First-principles data

## SrCO3 (110) (Ama2), 8.0 Å slab
DFT (r2SCAN) results
surface energy γ: 0.48 J/m²

## NiPt2Ge4 (11-20) (R-3m), 9.8 Å slab
DFT (r2SCAN) results
remark: doubtful: the cells may differ in a second way, such as a distortion that only some of them made, so their differences needn't come from the stated change
surface energy γ: 1.03 J/m²

## HgAg2GeS2Te2 (110) (Fmm2), 15.0 Å slab
DFT (LDA) results
remark: doubtful: it includes the strain energy of another functional's geometry
surface energy γ: 0.37 J/m²

## SrInClBr2 (P21/m), (010) surface, 9.4 Å film
HSE12+SOC results
remark: doubtful: it includes the strain energy of another functional's geometry
surface energy γ: 0.16 J/m²

## alpha-cristobalite BeF2 (001), 8.3 Å slab
WC results
remark: doubtful: it includes the strain energy of another functional's geometry
surface energy γ: 1.02 J/m²

## PtCuSb (110) (F-43m), 10.7 Å slab
r2SCAN+SOC results
remark: doubtful: it includes the strain energy of another functional's geometry
surface energy γ: 0.95 J/m²

## ThCr2Si2-type Co2SrSi2 (100) (I4/mmm), 3.9 Å slab
mBEEF results
remark: doubtful: it includes the strain energy of another functional's geometry
surface energy γ: 1.63 J/m²

## SnZnIrSr (11-20) (R3m), 6.6 Å slab
hybrid DFT (HSE06) results
remark: doubtful: it includes the strain energy of another functional's geometry
surface energy γ: 0.95 J/m²

## ZnRu6V5 (010) (Cmmm), 12.6 Å slab
HISS results
remark: doubtful: it includes the strain energy of another functional's geometry
surface energy γ: 3.05 J/m²

## Ga2PdRu (110) (Fm-3m), 4.3 Å slab
DFT (r2SCAN) results
surface energy γ: 1.39 J/m²

## Zn2CdS3 (010) (Cc), 5.9 Å slab
DFT-PBEsol results
surface energy γ: 0.53 J/m²

## GaNi2V (110) (Fm-3m), 8.1 Å slab
DFT (r2SCAN) results
surface energy γ: 1.99 J/m²

## ZnAg2Mg (110) (Fm-3m), 9.0 Å slab
vdW-DF3-opt2 results
remark: doubtful: it includes the strain energy of another functional's geometry
surface energy γ: 1.01 J/m²

## Al2BP3 (100) (Imm2), 3.6 Å slab
r2SCAN+D3(BJ) results
surface energy γ: 0.91 J/m²

## ErMn2Si2 (I4/mmm), (100) surface, 5.7 Å film
PET-OMat-S (machine-learned potential) results
surface energy γ: 1.98 J/m²

## Ag5Zr (110) (C2/m), 11.0 Å slab
EAM (force field) results
surface energy γ: 1.30 J/m²